Calculated properties

GGA-PBEsol predicts that cubic PdCu₄Sb (F4̄3m, no. 216) has a density of states within about 0.2 eV of the Fermi level of 0.395 states/eV per atom, a shear modulus (Hill average) of 33.86 GPa, a Young's modulus (Hill average) of 94.20 GPa, an elastic constant C11 of 181.3 GPa, an elastic constant C12 of 125.7 GPa and an elastic constant C44 of 38.64 GPa.

GGA-PBEsol gives hexagonal silicon carbide (P6̄m2, no. 187) a density of states within about 0.2 eV of the Fermi level of 0.288 states/eV per atom, a mean Fermi velocity of 10.78 10⁵ m/s and an energy relative to the P63mc structure of 1237 meV/atom.

r²SCAN predicts that BaPdGe3 (I4mm) (-3% uniaxial strain along [110]) has a density of states within about 0.2 eV of the Fermi level of 0.373 states/eV per atom, an energy relative to the unstrained cell of 5.888 meV/atom and a uniaxial stress, positive in tension of -2.914 GPa.

PBEsol+D3(BJ) gives InAu2ZnAl (P3m1) a density of states within about 0.2 eV of the Fermi level of 0.257 states/eV per atom.

r²SCAN gives orthorhombic Lu₂MnCo₂ (Immm, no. 71) a density of states within about 0.2 eV of the Fermi level of 0.740 states/eV per atom, a spin polarisation near the Fermi level of -25.21 % and a largest spin moment on one atom of 3.610 μB.

SCAN predicts that Ni4N (Pm-3m) (+1.2% biaxial strain in the (001) plane) (remark: doubtful: the cells may be in different spin or electronic states, so their differences needn't come from the stated change) has a density of states within about 0.2 eV of the Fermi level of 1.326 states/eV per atom, a spin polarisation near the Fermi level of -58.16 % and a largest spin moment on one atom of 0.830 μB.

HSE12s predicts that trigonal Pt₂Al₃ (P3̄m1, no. 164) has a density of states within about 0.2 eV of the Fermi level of 0.156 states/eV per atom.

GGA-PBEsol gives tetragonal MgPd₅Te (P4/mmm, no. 123) a density of states within about 0.2 eV of the Fermi level of 0.251 states/eV per atom, a shear modulus (Hill average) of 54.87 GPa, a Young's modulus (Hill average) of 146.3 GPa, an elastic constant C11 of 196.3 GPa, an elastic constant C12 of 109.1 GPa and an elastic constant C13 of 128.1 GPa.

r²SCAN predicts that Cu4Bi (I4/m) has a density of states within about 0.2 eV of the Fermi level of 0.303 states/eV per atom, an elastic constant C11 of 128.6 GPa, an elastic constant C12 of 69.71 GPa, an elastic constant C13 of 97.98 GPa, an elastic constant C33 of 115.7 GPa and an elastic constant C44 of 29.15 GPa.

PBEsol+D3 predicts that rhombohedral GaAlBi₂ (R3m, no. 160) has a density of states within about 0.2 eV of the Fermi level of 0.050 states/eV per atom.

LDA (VWN) gives Lu2AsTe (R-3m) a density of states within about 0.2 eV of the Fermi level of 0.363 states/eV per atom and a mean Fermi velocity of 6.226 10⁵ m/s.

r²SCAN gives MoPt2-type CrNi₂ a density of states within about 0.2 eV of the Fermi level of 0.907 states/eV per atom, a mean Fermi velocity of 2.915 10⁵ m/s, a shear modulus (Hill average) of 117.0 GPa, a Young's modulus (Hill average) of 304.9 GPa, a Poisson's ratio (Hill average) of 0.303 and a longitudinal speed of sound in a polycrystal of 6.827 km/s.

SCAN+rVV10 gives ScPd2In2 (P-3m1) a density of states within about 0.2 eV of the Fermi level of 0.316 states/eV per atom.

DFT-LDA predicts that TiVSi (P4/nmm) has a density of states within about 0.2 eV of the Fermi level of 0.504 states/eV per atom.

HSE gives PtNi2Al (I-4m2) a density of states within about 0.2 eV of the Fermi level of 0.282 states/eV per atom, a spin polarisation near the Fermi level of -13.31 % and a largest spin moment on one atom of 1.024 μB.

optB86b-vdW predicts that tetragonal CaIr₂BP (I4mm, no. 107) has a density of states within about 0.2 eV of the Fermi level of 0.269 states/eV per atom.

TASK gives tetragonal Hf₄RhIn (P4/mmm, no. 123) (+1.2% equibiaxial strain in (001)) a density of states within about 0.2 eV of the Fermi level of 0.509 states/eV per atom.

DFT-LDA predicts that cubic PbTaO₃ (Pm3̄m, no. 221) has a density of states within about 0.2 eV of the Fermi level of 0.410 states/eV per atom.

LAK gives tetragonal TiRuRh₂ (P4/mmm, no. 123) (keeping the TiRuNi₂ lattice) a density of states within about 0.2 eV of the Fermi level of 0.958 states/eV per atom and a mean Fermi velocity of 4.255 10⁵ m/s.

r2SCAN+D3(BJ) gives hexagonal ScPt₂Zn₃ (P6/mmm, no. 191) (-0.5% equibiaxial strain in (0001)) a density of states within about 0.2 eV of the Fermi level of 0.520 states/eV per atom, an energy relative to the unstrained cell of 0.595 meV/atom and a mean in-plane stress, positive in tension of -1.307 GPa.

rev-vdW-DF2 gives Al3Y (Pm-3m) (on the lattice of Mg3Y) a density of states within about 0.2 eV of the Fermi level of 0.552 states/eV per atom.

GGA-PBEsol gives Ta2TiNb3 (R-3m) (on the lattice of Ta2Nb3V) a density of states within about 0.2 eV of the Fermi level of 1.181 states/eV per atom.

HSE gives Pd2AgSn (Fm-3m) a density of states within about 0.2 eV of the Fermi level of 0.311 states/eV per atom and a mean Fermi velocity of 11.56 10⁵ m/s.

r2SCAN+rVV10 gives ZnP2 (P-3m1) a density of states within about 0.2 eV of the Fermi level of 0.270 states/eV per atom and a mean Fermi velocity of 9.642 10⁵ m/s.